crystal  case  functional  remark  shortest bond length Co-C [Å]  longest bond length Co-C [Å]  bond length Co-Co [Å]  height above the adsorbate-free surface's top heavy atom [Å]
clean m-HfO2(-111)  Co atom (in C11H10Co2O5; bonded to 5 C and Co) of the adsorbed product of the step CCTBA → CO* + C11H10Co2O5* (CCTBA dissociates at its Co-C bond), coverage 0.76 per nm²  r2SCAN+rVV10  the product may have lower forms  1.73  1.99  2.45  3.3